Calculated properties

formula; symmetry; case; functional; remark; result
monoclinic ZrO2; P21/c; Y on Zr's site next to interstitial H, charge +1, spin 1/2, about C1 symmetry, nucleus: O with 2 Zr at 2.03 to 2.10 Å and 1 Y at 2.16 Å, 2.74 Å from the atom with the most spin; r2SCAN on HSE06 geometries; "a lower, rearranged state exists; the sign means little, as η is near 1"; CQ(¹⁷O) 1.24 MHz
gas-phase protolysis Sc(Me-amd)Cp2 + CH3OH → Sc(Me-amd)(CH3O)Cp + CpH; -; Me-amd: N,N'-dimethylacetamidinate; ωB97X-D3(BJ); -; "S(products) − S(reactants) at 298 K and 1 bar 23.8 J/(mol K); zero-point energy correction to the reaction enthalpy -4.0 kJ/mol"
ZnO; -; Zn-site Ce (CeZn), charge state +2; PBEsol (partly with r2SCAN force constants) + T-matrix; "not checked against measurements; the defect's scattering is probably a little low; a charged defect's resonance can depend on the cell's size"; minimum resonant phonon-scattering frequency, sharp or broad, from the phase shifts δ(ω) 1.4 THz
low-density amorphous structure of InGaZnO₄ at 5.53 grams per cubic centimetre; -; "O atom (bonded to 1 In, 1 Ga and 1 Zn; 3.35 Å from the defect) at an O vacancy (charge +2; the missing O was bonded to 1 In, 1 Ga and 2 Zn; nearest metals Zn at 1.5 Å, Ga at 2.3 Å, In at 2.4 Å, Ga at 3.2 Å and Zn at 3.3 Å)"; LAK on r2SCAN geometries; "such values missed their lab check; a learned potential made the glass"; C_Q (e²qQ/h) of ¹⁷O 3.93 MHz
AlN; -; defect pair of Al-site Y and Al-site Ti (YAl–TiAl), charge -1, spin 1, about Cs symmetry, nucleus: Al with 4 N at 1.85 to 1.92 Å, 2.87 Å from the atom with the most spin, mean of 2 alike; HSE06; the isotropic part lacks core polarization; "²⁷Al isotropic hyperfine coupling constant 5.51 MHz; ²⁷Al dipolar hyperfine coupling b (A∥ = a_iso + 2b) 0.43 MHz"
ordered Hf₀.₅Zr₀.₅O₂; Pc; defect pair of a H interstitial and O-site F (Hᵢ–F_O), O site, 1 Hf + 2 Zr neighbours at a mean 2.11 Å, net moment 0 μB at charge +2 and 1 μB at charge +1; r2SCAN; "one charge is never the lowest (negative U); the pair isn't bound at some charges; such energies were too low in their lab check"; vertical absorption energy for exciting an electron from the defect at charge +1 to the conduction band 0.97 eV
In-Ga-Zn oxide (amorphous, 2:1:3 metal atomic ratio); -; "O atom (bonded to 1 In and 2 Zn; 2.78 Å from the defect) at interstitial H (charge -1; as H on metal; nearest metals In at 1.8 Å, Zn at 2.4 Å, Zn at 2.5 Å, In at 2.8 Å and Zn at 3.0 Å)"; LAK on r2SCAN geometries; "such values missed their lab check; a learned potential made the glass; usually not the lowest form at this charge"; C_Q (e²qQ/h) of ¹⁷O 5.13 MHz
aqueous ligand exchange [Pt(H₂O)₄]²⁺ + I⁻ → [PtI(H₂O)₃]⁺ + H₂O; -; -; ωB97M-V/SMD//B3LYP-D4 with no outer waters; "this method missed its lab check; the method's mean absolute error on like measurements is 9.3 log units"; "log10 of the complex formation constant at 25 °C 14.8; standard reaction Gibbs energy at 25 °C -84.3 kJ/mol"